Computed values

SiCl2SiCl3 adsorbate on CoSi2(111), Si-terminated | RPBE//rev-vdW-DF2 (remark: the same calculation in rev-vdW-DF2 missed its lab check) | formation energy referenced to gas-phase HCl, SiH4 and H2: -3.37 eV
(001)-oriented monoclinic HfO2 after surface hydroxylation (7.6 × 10¹⁴ OH/cm² in bridging sites), Sn atom (in C6H18N3Sn; bonded to 3 N, and to 3 O of the surface) of the adsorbed product of the step O-H* + Sn(NMe2)4 → O-Sn(NMe2)3* + HNMe2, coverage 0.95 per nm² | HSE06 ΔSCF on r2SCAN+rVV10 geometries (remark: not checked against measurements; the product may have lower forms) | core-level Sn 3d5/2 binding-energy shift (relative to Sn bonded to 4 N in gaseous Sn(NMe2)4): -0.37 eV
an O vacancy in amorphous In-Ga-Zn oxide (In:Ga:Zn = 2:1:1), mean over sites, Fermi level at the conduction band minimum, against ½O2 | HISS (remark: a learned potential made the glass; not checked against measurements) | formation energy at charge +2: 4.02 eV
CH3CH2CH2CH adsorbed on Ir(211) | r2SCAN+rVV10//rev-vdW-DF2 (remark: the same calculation in rev-vdW-DF2 missed its lab check) | formation energy referenced to gas-phase CH4 and H2: 1.75 eV
clean (110) facet of W, tetrakis(ethylmethylamido)hafnium adsorbed on a full inhibitor layer of butanethiol (bound by BuSH → C4H9* + S* + ½ H2; 2.7 per nm²), less one molecule per cell,, 1.48 nm² cell | r2SCAN+rVV10 (remark: not checked against measurements) | molecular ΔE_ads (negative for binding): -1.27 eV
reaction AlBr3(C2H4)(g) + e⁻ → AlBr3⁻(g) + C2H4(g) | r2SCAN-D4//ωB97X-D3(BJ) (remark: not checked against measurements) | E_th (thermochemical, 0 K): -1.12 eV
cyclic adsorbate cyclo[C(CC)CCC(CH)CHCH] on a Ru(10-15) slab | r2SCAN+rVV10//rev-vdW-DF2 (remark: the same calculation in rev-vdW-DF2 missed its lab check) | formation energy referenced to gas-phase CH4 and H2: 10.08 eV
vacuum-separated Hf0.5Zr0.5O2 (111) slab containing 5 cation planes and constructed from the non-centrosymmetric orthorhombic structure (space group Pca2_1), polar axis c, Hf and Zr in alternate planes, with 3 NH3 taken up on each face per 45 Å² cell | one-shot HSE06 on r2SCAN+rVV10 orbitals and geometries (remark: not checked against measurements; includes the effect of the field from its faces' net charge) | surface excess energy per unit area relative to the parent crystal and gaseous NH3 at 0 K, averaged over both sides: 0.500 J/m2 | ΔE vs. bulk m-phase (P21/c) and free NH3 at 0 K: 207.9 meV per cation | binding energy per adsorbed NH3 relative to the pristine film (negative for favorable binding): -0.751 eV
gaseous SnCl2(OH), name: dichloro(hydroxo)tin | ωB97M-V//ωB97X-D3(BJ) (remark: not checked against measurements) | ionization energy without geometry relaxation: 9.48 eV | AIE: 8.49 eV | vertical electron affinity: 2.96 eV | adiabatic electron affinity (EA_a): 3.82 eV | vertical photodetachment energy of the anion: 4.44 eV
ZrI + O⁻ channel of DEA to gaseous ZrOI | ωB97M-V//ωB97X-D3(BJ) (remark: not checked against measurements; unsure, as CCSD(T) disagrees; a ground state's spin is unsure) | E_th (thermochemical, 0 K): 6.32 eV
the gas-phase reaction Zr(NMe2)3(OEt) → Zr(NMe2)2(OEt) + NMe2 | a collision-limit estimate on ωB97M(2)//PBE0-D3(BJ) (remark: not checked against measurements) | upper-bound log10 k(p→∞) at 200 °C, with k in s⁻¹: -21.3 | upper-bound log10 k(p→∞) at 300 °C, with k in s⁻¹: -14.2 | upper-bound log10 k(p→∞) at 400 °C, with k in s⁻¹: -9.3
F-covered AlN(0001) (3 F per 4 topmost Al), surface F atom (bonded to Al; level with the adsorbate-free surface's top heavy atom; one of 3 alike) beside intact adsorbed HfCl4, coverage 1.00 per nm² | r2SCAN ΔSCF on r2SCAN+rVV10 geometries (remark: its lab check passed, but had no case like this; the slab has an unscreened polarization field; the slab's own field lowers the top's lines by roughly 0.55 eV against the substrate's; a bond of the surface opens) | F 1s BE (vs. E_vac of the adsorbate-free surface, one-point calibration to experiment): 690.16 eV
surface reaction Mo(HI)N(ads) → MoN(ads) + HI(ads) on Mo/N-terminated β-Mo2N(001) | rev-vdW-DF2 (remark: this method puts whole depositions too far uphill) | reaction energy with each species adsorbed separately: 0.21 eV
am-SiO2 with a surface OH concentration of 4.1 per nm², C atom (in C4H10Al; bonded to 3 H and C; one of 2 alike) of reacted AlEt3 (split into C4H10Al (on O) and C2H5 (on Si)), coverage 0.69 per nm² | r2SCAN ΔSCF on r2SCAN+rVV10 geometries (remark: not checked against measurements; one small patch, and a learned potential made the glass; the surface is metastable, as it has a lower form; other products may be lower) | C 1s XPS chemical shift vs. C bonded to 3 H and one C in gaseous triethylaluminium: -0.43 eV | initial-state part of the C 1s shift (relative to C bonded to 3 H and C in gaseous AlEt3): 0.32 eV | final-state (screening) part of the C 1s shift (relative to C bonded to 3 H and C in gaseous AlEt3): -0.75 eV
SiH4 adsorbed on the clean GaP(110) surface, coverage 0.80 per nm², intact | rev-vdW-DF2//r2SCAN+rVV10 (remark: the same calculation in r2SCAN+rVV10 missed its lab check) | adsorption energy, defined as E(adsorbate/surface) − E(surface) − E(free adsorbate): -0.33 eV
Br-substituted a-InGaZnO4 (initially bare, 1.7 O nm⁻² replaced, 2 Br for each), reaction O(surface) + 2 HBr(g) → 2 Br(surface) + H2O(g), 1.16 nm² cell | HSE06//r2SCAN+rVV10 (remark: not checked against measurements; one patch of a glass that a learned potential made) | mean energy of reaction for building up this coverage from zero: -2.92 eV | ΔE_r averaged over the coverage interval starting at 0.9 nm⁻² and ending at this coverage: -2.67 eV
Cu (space group Fm-3m), step along [001] on the (110) surface, unreconstructed, one layer high, from the vicinal (650) surface with terraces 13.9 Å wide | r2SCAN+rVV10 on rescaled PBEsol geometries (remark: rough, as it depends on the slab's thickness; such dipoles came out smaller than the few measured ones) | dipole moment per step-edge period μ_step (positive for a work function decrease): 0.000 D
isolated neutral Fe–Ag atom pair, lowest electronic state found, head-on collision, by centre-of-mass energy | scalar-relativistic CCSD(T) (remark: not checked against measurements; less sure, as one determinant describes the pair poorly) | r_min at 1 eV: 1.972 Å | r_min at 3 eV: 1.813 Å | r_min at 30 eV: 1.339 Å
the gas-phase dissociation VOCl → VCl + O | B2GP-PLYP-D3(BJ)//ωB97X-D3(BJ) (remark: not checked against measurements) | bond dissociation energy (BDE) at 0 K: 6.69 eV
gas-phase MoOF4···Si(NH2)4 reactant complex leading to MoO(NHSi(NH2)3)F3 + HF, singlet; second reactant: a molecular model of an amino group; surface modeled: silicon nitride | r2SCAN-D4//ωB97X-D3(BJ) (remark: not checked against measurements) | ΔH_298 with respect to the isolated reactants: -97.1 kJ mol⁻¹
wurtzite Ga0.75Sc0.25N doped with 2.08% Gd on the cation sites, stress-free, one quasi-random Ga35Sc12GdN48 cell | LDA (remark: the same calculation in HSE06 missed its lab check; 4f levels left out) | calculated energy gap (counting any defect levels): 2.55 eV
complex of PtHF5 with AlH2F formed when PtF6 and AlH3 exchange ligands in the gas phase, triplet | PBE0-D3(BJ)//ωB97X-D3(BJ) (remark: not checked against measurements; strong spin-orbit coupling is left out) | ΔH_298 with respect to the isolated reactants: -666.8 kJ mol⁻¹
one O dopant at a first-layer Pd lattice site of the Pd(100) slab, O relaxes off the site | rev-vdW-DF2 (remark: this method missed its lab check on pure metals) | E_sub (O from H2O(g) − H2(g), Pd to Pd(s)): 1.45 eV | E_seg (vs. equivalent site 3.9 Å deep, negative when this site is preferred): -1.87 eV
O_i point defect near the interface of a-Al2O3 on a-InGa3Zn2O8, 2.9 Å into the amorphous Al2O3 from interface 2, bonded to 2 O at charge +2, bonded to 3 Al at charge -2 | HSE06 (remark: one site in one model) | net spin polarization N↑ − N↓ in charge state +1: 1 Bohr magnetons | shortest bond length of the O atom, to O, charge state +1: 1.301 Å | IAO charge on the oxygen atom (q = +1): -0.12 e | max. Hirshfeld spin per atom (O, q = +1): 0.54 Bohr magnetons
gas-phase ion-pair formation e⁻ + SbCl2(NMe2) → SbCl(NMe2)⁺ + Cl⁻ + e⁻ | PBE0-D3(BJ)//ωB97X-D3(BJ) (remark: not checked against measurements) | E_th (thermochemical, 0 K): 6.78 eV
a-InGaZnO (In:Ga:Zn = 3:1:1), O atom (bonded to 2 In, 1 Ga and 1 Zn; 3.97 Å from the defect) at an O vacancy (charge 0; the missing O was bonded to 1 In and 2 Ga; nearest metals Ga at 1.6 Å, In at 1.7 Å, Ga at 2.4 Å, Zn at 2.6 Å and In at 3.4 Å) | r2SCAN (remark: not checked against measurements; a learned potential made the glass; with the core hole its sign may differ) | O 1s binding energy shift without final-state effects, relative to the O average in the defect-free film: 0.71 eV | O 1s BE shift (initial state only, same atom, defective minus pristine): -0.11 eV
a-InGaZnO (In:Ga:Zn = 1:1:2), O atom (bonded to 2 In, 1 Ga and 1 Zn; 2.65 Å from the defect) at interstitial H (charge -1; as H on metal; nearest metals Zn at 1.5 Å, In at 2.0 Å, In at 3.3 Å, Zn at 3.6 Å and In at 3.7 Å) | r2SCAN (remark: such values missed their lab check; a learned potential made the glass; usually not the lowest form at this charge; includes a lasting rearrangement of the glass) | ¹⁷O NMR quadrupolar coupling parameter C_Q: 3.44 MHz | electric field gradient asymmetry parameter: 0.29
alpha-Al2O3 (space group R-3c), N on O's site next to a vacancy of O, charge 0, spin 1/2, about C1 symmetry, nucleus: O with 4 Al at 1.85 to 1.98 Å, 1.85 Å from the atom with the most spin | r2SCAN on HSE06 geometries (remark: in a test radical the isotropic part was over 25% off the all-electron value) | ¹⁷O Fermi contact term: -16.2 MHz | electron–nuclear dipolar coupling constant T for ¹⁷O (A∥ = A_iso + 2T): -3.46 MHz
Ge(100)-(2×1), with one OH and one H on each dimer, and every OH on the same side of the row, band of the antisymmetric C-H stretch of CH3 bonded to N (the higher in wavenumber of 2 such; 3 modes per cell) at the reacting site after the step O-H* + Hf(NMe2)4 → O-Hf(NMe2)3* + HNMe2, 1.3 nm² cell | PBEsol (remark: the product may have lower forms) | ω_harm (intensity-weighted mean): 3012 cm^-1
the reaction Al(Me-amd)(CH3)2* → Al(Me-amd)(CH3)* + CH3* on Co(0001), Me-amd: N,N'-dimethylacetamidinate | optB88-vdW//rev-vdW-DF2 (remark: the same calculation in rev-vdW-DF2 missed its lab check; an earlier saddle may be higher; only an estimate, as no saddle converged) | E_TS − E_IS, with the adsorbed reactant as initial state: 0.56 eV | energy of the activated complex relative to the reactant in the gas phase: -1.18 eV
gas-phase dissociative ionization e⁻ + BMe(NEt2) → B(NEt2)⁺ + CH3 + 2 e⁻ | r2SCAN-D4//ωB97X-D3(BJ) (remark: not checked against measurements) | E_th (thermochemical, 0 K): 10.61 eV
cubic Y2O3 (space group Ia-3), O self-interstitial, charge -1, spin 1/2, about C1 symmetry, nucleus: O with 4 Y at 2.26 to 2.46 Å and 1 O at 2.29 Å, part of the defect and with the most spin | PBEsol on HSE06 geometries (remark: this charge is never the stable one) | ¹⁷O Fermi contact term: -28.4 MHz | electron–nuclear dipolar coupling constant T for ¹⁷O (A∥ = A_iso + 2T): -81.4 MHz | ¹⁷O quadrupole coupling constant: -9.69 MHz | spin density integrated over the atom's Voronoi cell: 0.536 electrons